{"compound": "ScB2N3", "space_group": "C2/m", "method": "LDA+SOC", "remark": "doubtful: it includes the strain energy of another functional's geometry", "E_f [eV per atom]": -1.2}
{"compound": "Sc6TeSe5", "space_group": "P3m1", "method": "PBE+D3(BJ)", "volume per atom [Å³/atom]": 23}